compound & case & method & remark & thermochemical onset at 0 K [eV] \\
\hline
gas-phase dissociative ionization e⁻ + InCl2(dmae) → InCl2 + dmae⁺ (rearranged) + 2 e⁻ & dmae: 2-dimethylaminoethoxo & r2SCAN-D4//ωB97X-D3(BJ) & not checked against measurements & 8.80 \\
gas-phase dissociative ionization e⁻ + 2-C4F8 → CF3CFCF + CF3⁺ + 2 e⁻ & parent molecule: (E)-octafluoro-2-butene & ωB97M-V//ωB97X-D3(BJ) & - & 13.42 \\